optB88-vdW predicts that the (112̄0) rhombohedral HfMgAs₂ surface [R3m, no. 160] (film 5.7 angstroms in thickness) (remark: doubtful) has a WF of 4.76 eV. r²SCAN predicts that the (1 1 0) tetragonal Al₄RhRu₃ surface [P4/mmm, no. 123] (film 8.4 angstroms in thickness) has a surface energy σ of 2.42 J m-2. OFR2 gives W at the Nb position in monoclinic NbTiSi₄ [C2/m, no. 12] (doped with 16.7% tungsten) a DOS within ~0.4 eV of E_F of 0.417 states/eV per atom. r²SCAN gives Si at the Ga position in cubic GaCo₇ [Fm3̄m, no. 225] (1 of 4 replaced) a DOS within ~0.4 eV of E_F of 0.752 states/eV per atom, a DOS spin polarization near E_F of -61.36 % and a largest single-site spin moment (m_max) of 1.896 Bohr magnetons. HSE predicts that monoclinic MgCa₅Te₆ [C2/m, no. 12] has a calculated band gap of 2.43 eV. GGA-PBEsol gives the (112̄0) hexagonal AuV₄AsN₂ surface [P6̄m2, no. 187] (film 6.0 angstroms in thickness) a surface energy σ of 2.08 J m-2. r²SCAN gives the (1 0 0) orthorhombic W₂Nb surface [Cmmm, no. 65] (film 6.4 angstroms in thickness) a mean nearest-neighbor separation of 2.590 Å, a height difference between the highest and lowest nuclei in the film of 4.931 Å and a smallest interatomic separation of 2.520 Å. DD-RSH-CAM gives La at the Sc position in hexagonal lutetium scandate (LuScO₃) [P6₃/mmc, no. 194] (1 of 6 replaced) a calculated widest DOS gap near the Fermi level E_F of 6.268 eV and a calculated energy gap between occupied and unoccupied states of 6.268 eV. r²SCAN gives hexagonal Sn₃PtPd₂Sc₃ [P6̄, no. 174] an enthalpy of formation of -0.96 eV per atom. MACE-MPA-0 (machine-learned potential) gives orthorhombic NbHf₃CN₂ [Imm2, no. 44] a frequency of the lowest Γ-point optical mode (negative values denote imaginary frequencies) of 107.4 cm^-1. HSE12s predicts that Hf3N [R-3c] has a DOS within ~0.2 eV of E_F of 0.520 states/eV per atom. r²SCAN+SOC predicts that As at the Ge position (4-fold site) in tetragonal SnPd₄Ca₂Ge₃ [P4̄m2, no. 115] (1 of 12 replaced) has a DOS within ~0.4 eV of E_F of 0.460 states/eV per atom. r²SCAN+D3(BJ) predicts that Mo4ReS9Te [Cm] has a magnetic moment of 0.03 Bohr magnetons per atom. SCAN+rVV10 predicts that tetragonal NiCo₂Mo [I4̄m2, no. 119] (remark: doubtful: it includes the strain energy of another functional's geometry) has an enthalpy of formation of 0.05 eV per atom. SOGGA11-X gives InGa3Te3S [P3m1] a calculated widest DOS gap near the Fermi level E_F of 2.707 eV and a calculated energy gap between occupied and unoccupied states of 2.707 eV. r²SCAN predicts that monoclinic GaFeSc₄ [C2/c, no. 15] has a DOS within ~0.4 eV of E_F of 0.898 states/eV per atom. GGA-PBEsol gives the (0 0 1) tetragonal Fr₅HF₄ surface [I4/m, no. 87] (film 6.1 angstroms in thickness) an electron affinity of 0.75 eV. GGA-PBEsol predicts that InAl2C [P63/mmc] has a cell parameter a of 3.126 Å, a c of 13.88 Å, a D_calc of 5.110 g/cm^3, a mean nearest-neighbor separation of 2.318 Å and a smallest interatomic separation of 2.079 Å. HSE gives the (110) surface of HfZrMoZn [F-43m] (4.7 Å film) a calculated band gap of 0.00 eV. r²SCAN predicts that a 2D sheet of CrPO₅ has a cell parameter a of 5.790 Å and a vertical distance between the top and bottom atoms of 5.827 Å. HSE gives the (010) surface of KNaTl2O2 [Cm] (5.3 Å film) a mean nearest-neighbor separation of 2.264 Å, a height difference between the highest and lowest nuclei in the film of 4.108 Å and a smallest interatomic separation of 2.165 Å. mBEEF gives the (112̄0) rhombohedral NbAlC₂ surface [R3̄m, no. 166] (film 7.8 angstroms in thickness) a WF of 4.69 eV. SOGGA gives Ru at the Hf position in tetragonal hafnium orthosilicate (HfSiO₄) [I4₁/amd, no. 141] (1 of 8 replaced) a total spin magnetic moment of the cell of 4 Bohr magnetons and a largest single-site spin moment (m_max) of 2.804 Bohr magnetons. HSE predicts that the (100) surface of CsCaBr3 [Cmcm] (8.6 Å film) has an ionization potential of 6.61 eV.